Calculated properties

gas-phase dissociation YCl3(NHMe2) → YCl2(NHMe2) + Cl by B2GP-PLYP-D3(BJ)//ωB97X-D3(BJ) (remark: not checked against measurements) -> bond dissociation energy at 0 K 5.76 eV
N on O's site in amorphous In-Ga-Zn oxide (In:Ga:Zn = 1:2:1), at an O site originally bonded to Ga at 1.84 Å, Zn at 1.92 Å, In at 2.10 Å by HSE06 (relaxed in HSE06) (remark: a learned potential made the glass; not checked against measurements, and a related check on crystals missed; one site in one model; includes a lasting rearrangement of the glass) -> transition level below conduction band (0/-1) 0.58 eV, transition level above valence band (+1/-1) 1.73 eV, transition level above valence band (0/-1) 2.26 eV
anatase TiO2 (space group I41/amd), Si migration by the vacancy mechanism, path: the lowest for long-range travel along one line, on Ti's site, paired with a vacancy of Ti, charge -4 by PBEsol (remark: a rival form or path lies close; not checked against measurements) -> migration volume (positive if pressure raises the barrier) 3.1 Å³, slope of the migration barrier with tensile biaxial strain in the (001) plane 184 meV/%, slope of the migration barrier with tensile strain under uniaxial stress along [100] (minimum over orientations) 62 meV/%, slope of the migration barrier with tensile strain under uniaxial stress along [100] (maximum over orientations) 91 meV/%
pristine Pt(111), reaction MoO2Cl2 → MoO2Cl* + Cl* at a full inhibitor layer of bis(dimethylamino)dimethylsilane (bound by SiMe2(NMe2)2 → SiC6H17N2* + ½ H2; 1.2 per nm²), less one molecule per cell,, supercell area of 1.67 nm² by r2SCAN+rVV10 -> Bader charge of the reacting Pt atom at the transition state 0.02 e, Bader charge of the reacting Mo atom at the transition state 2.23 e, Bader charge of the reacting Cl atom at the transition state -0.46 e
clean rutile-type SnO₂(110), etch step CHF3(g) → CF2 (near the surface, with no covalent bond to it) + F (on 1 Sn) + H (on 1 O) (CHF3 breaking its C-F bond), in-plane cell area of 1.29 nm² by HSE06-D3(BJ)//r2SCAN+rVV10 (remark: not checked against measurements; sensitive to the slab's thickness; the product is barely a minimum) -> reverse barrier 0.07 eV
amorphous InGaO_x (In/Ga = 3/1), O atom (bonded to 4 In; 2.54 Å from the defect) at an O vacancy holding two H (charge 0; as two H on metals; the missing O was bonded to 3 In; nearest metals In at 1.9 Å, In at 2.1 Å, In at 2.1 Å, In at 3.7 Å and In at 3.7 Å) by LAK on r2SCAN geometries (remark: such values missed their lab check; a learned potential made the glass) -> quadrupole coupling C_Q of ¹⁷O 2.73 MHz
amorphous SiO2 of ordinary density, built by bond switching, one Ar atom, at one cell's lowest site, centred 2.89 Å from the nearest atom of the undisturbed glass, closest contact Ar to O 2.98 Å by rev-vdW-DF2 on r2SCAN+rVV10 geometries (remark: not checked against measurements; the glass is a bond-switching model) -> solution energy (from the free gas, negative if bound) -0.11 eV
p(2×1)-O/Mo(110) (0.5 ML, threefold hollow), surface Mo atom (bonded to O and 10 Mo, and to O of the adsorbate; 1.1 Å below the adsorbate-free surface's top heavy atom) beside the adsorbed product of the step H2O → OH* + H* (H2O dissociates at a bond to H), adsorption density 0.89 nm⁻² by r2SCAN on r2SCAN+rVV10 geometries (remark: the product may have lower forms) -> Bader charge of Mo (ground state) 0.55 e, Bader charge of Mo (with the core hole, counting its charge) 0.11 e
Ir (space group Fm-3m), C-O pair (interstitial C and O off-centre on a vacant Ir site), 108-site supercell by PBEsol on rescaled r2SCAN geometries (remark: not checked against measurements; may include binding to the vacancy beside O; the interaction reaches far, so further shells and periodic images may matter; only an order of magnitude, with no vibrational entropy) -> log10 of the equilibrium pairing constant (the pairs' concentration over the product of the lone atoms', all per host atom, in dilute solution at 100 °C) 18.6, log10 of the equilibrium pairing constant (the pairs' concentration over the product of the lone atoms', all per host atom, in dilute solution at 400 °C) 10.3
m-phase HfO₂(010) film between TiN(001) contacts with 3.7 added oxygen atoms per square nanometer, O vacancy (2.0 Å into the monoclinic HfO2(010) from the electrode's outer plane; nearest its centre are O at 0.1 Å, Hf at 1.9 Å and Ti at 2.0 Å) in a stack by PBEsol on r2SCAN geometries (remark: atoms' shifts narrowly missed their lab check; one small model of the interface; includes a wider rearrangement of the stack; atoms move off their sites; the defect has rebonded away from its first site) -> initial-state N 1s binding-energy shift caused by the defect (one atom 3.0 Å from the defect's centre, the higher in value of 2 sorts there) 0.14 eV, initial-state O 1s binding-energy shift caused by the defect (one atom 3.2 Å from the defect's centre) -0.08 eV, initial-state Ti 2p binding-energy shift caused by the defect (one atom 3.4 Å from the defect's centre) -0.16 eV, initial-state O 1s binding-energy shift caused by the defect (one atom 3.4 Å from the defect's centre) -0.09 eV, initial-state Hf 4f binding-energy shift caused by the defect (one atom 3.5 Å from the defect's centre) 0.23 eV
isolated neutral Ge–Rb atom pair, lowest electronic state found, relative to the separated-atom limit by scalar-relativistic CCSD(T) (remark: not checked against measurements) -> interaction energy (0.9 Å apart) 221.8 eV, interaction energy (1 Å apart) 145.8 eV, interaction energy (1.1 Å apart) 98.26 eV, interaction energy (1.2 Å apart) 66.94 eV, interaction energy (1.3 Å apart) 45.84 eV, interaction energy (1.4 Å apart) 31.55 eV
isolated neutral Cd–La atom pair, lowest electronic state found, relative to the separated-atom limit by scalar-relativistic r2SCAN (remark: not checked against measurements; r2SCAN's free La atom has a configuration that isn't the lowest in CCSD(T)) -> interaction energy (1.1 Å apart) 182.1 eV, interaction energy (1.2 Å apart) 119.1 eV, interaction energy (1.3 Å apart) 79.94 eV, interaction energy (1.4 Å apart) 54.72 eV, interaction energy (1.5 Å apart) 37.98 eV, interaction energy (1.6 Å apart) 26.49 eV
rutile-type TiO₂, (111) film strained 50% of the way to the lattice of SnO2, space group Cc, the ideal rutile cell's axes a ≤ b by PBEsol on r2SCAN+rVV10 geometries (remark: not checked against measurements) -> mean Born effective charge of Ti along a 5.87 e, mean Born effective charge of Ti along b 5.87 e, mean Born effective charge of Ti along c 7.47 e, mean Born effective charge of O along a -2.94 e, mean Born effective charge of O along b -2.94 e, mean Born effective charge of O along c -3.73 e
F-covered Si(110) with one adatom bound to each topmost Si, etch step (*Si)SiF3 + HF(g) → *SiH + SiF4(g) (HF breaking the last Si-Si back bond; once the site has reacted with 2 F2), in-plane cell area of 1.25 nm² by rev-vdW-DF2//r2SCAN+rVV10 (remark: not checked against measurements) -> adsorption energy before reaction (negative if bound) -0.21 eV
bilayer-stepped 4H-SiC(0001̄), otherwise H-saturated, reaction C2H4(g) → C2H4* (addition to dangling bonds; one C atom bonds to each site) at an atom of a step's edge and the lower terrace's nearest (bare Si and bare C), surface supercell of 2.62 nm² by HSE06-D3(BJ)//r2SCAN+rVV10 (remark: not checked against measurements) -> reaction energy (from the separated reactants to the product) -4.01 eV
the gas-phase dissociative ionization e⁻ + ZnMe(OMe) → ZnMe + OCH3⁺ (rearranged) + 2 e⁻ by ωB97M-V//ωB97X-D3(BJ) (remark: not checked against measurements) -> thermochemical threshold energy at 0 K 10.85 eV
InGaZnO₄ (amorphous, initially bare) after 2-for-1 substitution of F for O at 1.7 O sites per square nanometer, cell area 1.16 nm² by r2SCAN+rVV10 (remark: one patch of a glass that a learned potential made) -> mean Bader charge before the modification (surface In bonded to 1 F of the added atoms) 1.88 e, mean Bader charge after the modification (surface In bonded to 1 F of the added atoms) 1.94 e, mean length of the intact back bonds to O before the modification (surface In bonded to 1 F of the added atoms) 2.101 Å, mean length of the intact back bonds to O after the modification (surface In bonded to 1 F of the added atoms) 2.086 Å
bare W(110) versus amorphous Si3N4 with 4.3 NH2 and 4.3 NH per nm², initial uptake of HfI4 after the inhibitor acetic acid (100 Pa; a full layer wherever it stays), precursor at 10 Pa by transition-state theory on optB88-vdW//r2SCAN+rVV10 (no better than guessing on published processes) (remark: r2SCAN+rVV10 missed its lab check on sticking probabilities; first steps on ideal surfaces, not a film's selectivity; one patch of a glass that a learned potential made; the slab has a lower form; this approach missed its lab check on selectivity; uptake on Si3N4 may be too low; uptake on W(110) may be too low) -> log10 of the uptake rate on W(110) over that on Si3N4 (250 °C) -34.5, log10 of the uptake rate on W(110) over that on Si3N4 (350 °C) -28.9
bare (010) surface of NiSi (space group Pnma, b < a and b < c), surface Si atom (bonded to 4 Ni and Si, and to C of the adsorbate; 0.1 Å above the adsorbate-free surface's top heavy atom) beside reacted CF3 (split into CF2 (on Si) and F (on Si)), adsorption density 0.89 nm⁻² by r2SCAN ΔSCF on r2SCAN+rVV10 geometries (remark: its lab check passed, but had no case like this; the thin slab distorts; the surface is metastable, as it has a lower form; other products may be lower) -> core-level Si 2p3/2 binding energy (from the Fermi level, calibrated to one measured line) 99.15 eV, core-level Si 2p3/2 binding-energy shift (relative to the substrate's own line) -0.42 eV, initial-state part of the Si 2p3/2 shift (relative to the substrate's own line) -0.45 eV, final-state (screening) part of the Si 2p3/2 shift (relative to the substrate's own line) 0.03 eV
β-Si3N4(0001) with 6.0 NH2 and 6.0 NH per nm², reaction N-H* + Hf(NEt2)4 → N-Hf(NEt2)3* + HNEt2 (first ligand exchange), 1.50 nm² cell by RPBE//r2SCAN+rVV10 (remark: not checked against measurements) -> adsorption energy before reaction (negative if bound) 0.78 eV, reaction energy (from the separated reactants to the separated products) 0.70 eV, reaction energy (from the separated reactants to the separated products, at the best site found) 1.05 eV, reaction energy (from the separated reactants to the adsorbed products, before desorption) 2.85 eV
fourth transition state in the aqueous cleavage of the Si-N bond of Si(NH2)3-NH2 (a cluster model of silicon nitride) by water (helped by H2PO4⁻), 3 further explicit waters, etchant at 1 mol/L, associative path; at this point: H transfer by B3LYP-D4/C-PCM -> Si-N distance (bond to the leaving group) 1.798 Å, magnitude of the imaginary frequency 774 cm-1
amorphous MoO3 with 4.1 OH per nm² (a model of molybdenum's native oxide), reaction Mo(NMe2)4 → Mo(NMe2)3* + NMe2* (with one of the surface's O pulled off it and onto the Mo; Mo(NMe2)4 = tetrakis(dimethylamido)molybdenum), 1.46 nm² cell, gas at 10 Pa by transition-state theory on r2SCAN+rVV10 (remark: this method missed its lab check on sticking probabilities; from a constrained structure, not a true saddle; its electronic state is in doubt; one patch of a glass that a learned potential made; other bonds change too; with estimated vibrations) -> log10 of the net rate per site in s⁻¹, ignoring competing reactions (150 °C) -11.4, log10 of the net rate per site in s⁻¹, ignoring competing reactions (250 °C) -6.8, log10 of the net rate per site in s⁻¹, ignoring competing reactions (350 °C) -3.8, log10 of the net rate per site in s⁻¹, ignoring competing reactions (450 °C) -1.6
ZrO₂:La (Pca2₁, 6.25% cation-site substitution, 1.56% of O sites vacant for charge balance), (111) film, in-plane biaxial strain -3%, a single quasi-random Zr₃₀La₂O₆₃ configuration by r2SCAN+rVV10 -> effective coordination number of La 7.1, mean bond length of La 2.398 Å, effective coordination number of Zr 6.5, mean bond length of Zr 2.122 Å, effective coordination number of O 3.3, mean bond length of O 2.127 Å
second transition state in the aqueous cleavage of the Ge-Ge bond of GeH(GeH3)(OH)-GeH3 (a cluster model of germanium) by F⁻, 3 further explicit waters, etchant at 1 mol/L, direct path with no adduct; at this point: H transfer by B3LYP-D4/C-PCM -> Ge-Ge distance (bond to the leaving group) 4.113 Å, magnitude of the imaginary frequency 1398 cm-1
bare Ru(0001) surface, reacted SiMe3Cl (split into C3H9Si (on Ru) and Cl (on Ru)), adsorption density 0.99 nm⁻² by r2SCAN on r2SCAN+rVV10 geometries (remark: other products may be lower) -> work function with the adsorbate 4.27 eV
non-crystalline In–Ga–Zn oxide with [In]:[Ga]:[Zn] = 10:1:1, O atom (bonded to 3 In and 1 Ga at 2.00 to 2.30 Å), quenched structure 3, no defects by LAK on r2SCAN geometries (remark: such values missed their lab check; a learned potential made the glass; the sign means little, as η is near 1) -> quadrupole coupling C_Q of ¹⁷O 0.76 MHz
the reaction Rh(acac)(cod)* → Rh(cyclo[CH2CH2CHCHCH2CHCHCH])(acac)* + H* on Rh(111) precovered with 2.5 CH3 per nm², 1.57 nm² cell, acac: acetylacetonate, cod: 1,5-cyclooctadiene by optB88-vdW//rev-vdW-DF2 (remark: the same calculation in rev-vdW-DF2 missed its lab check on clean surfaces' barriers; the layer rearranges into a higher form than its reference, and a lower one may exist; the search may have missed a lower arrangement of the layer) -> activation barrier from the adsorbed reactant 1.05 eV
ferroelectric Pca2_1 Hf₀.₅Zr₀.₅O₂(111) film sandwiched between Ru(0001) electrodes under short-circuit conditions, 6 cation planes thick, ordered alloy, hcp Ru strained to fit the film, abrupt single-domain model, polarization counted from cubic fluorite, with 1/4 O added for each outermost cation at its top interface, at the bottom electrode by LDA on r2SCAN+rVV10 geometries (remark: the same calculation in r2SCAN+rVV10 missed its lab check; includes any change in the interface's bonding) -> change in the electron barrier on polarization switching (pointing away from the electrode minus toward it) -0.20 eV
substitutional F at the O site in a-InGaZnO with In:Ga:Zn = 2:3:1, site: O, original bonds: O–Ga 1.85 Å, O–Ga 2.02 Å, O–In 2.09 Å by HSE06 (relaxed in HSE06) (remark: a learned potential made the glass; not checked against measurements; one site in one model) -> reaction energy of filling the O vacancy (negative if favourable) (from ½F2, charge 0 when empty and +1 when filled, Fermi level at the conduction band minimum) -4.40 eV, reaction energy of filling the O vacancy (negative if favourable) (from ½F2, charge +2 when empty and +1 when filled, Fermi level at the conduction band minimum) -4.15 eV
monoclinic HfO₂ (space group P2₁/c), Cu interstitial defect, charge +2, spin 1/2, about Ci symmetry, nucleus: Hf with 7 O at 2.04 to 2.20 Å, 2.96 Å from the atom with the most spin, mean of 2 alike by HSE06 (remark: hardly checked against measurements for such a metal; the isotropic part lacks core polarization) -> isotropic ¹⁷⁷Hf hyperfine coupling a -3.71 MHz, axial ¹⁷⁷Hf hyperfine coupling b (A∥ = a + 2b) 0.14 MHz
gaseous AsN, name: arsenic mononitride by B2GP-PLYP-D3(BJ)//ωB97X-D3(BJ) (remark: spin-contaminated) -> vertical ionization energy 11.67 eV, adiabatic ionization energy 11.77 eV
amorphous silicon oxyfluoride (SiOF) whose F atomic fraction is 7% (represented by Si₃₆F₈O₆₈), reaction Si-O + H2O → Si-OH + H-O of one molecule with one Si-O bond, one 1.63 Å bond screened for low saddle-point and product energies, nearest neighbours 4 O for the attacked Si and 2 Si for the leaving O, whose bond angle is 123° by rev-vdW-DF2 on r2SCAN+rVV10 geometries (remark: not checked against measurements; the glass is a bond-switching model) -> energy of the molecule beside the bond before it reacts (relative to the free gas and the empty glass) -0.28 eV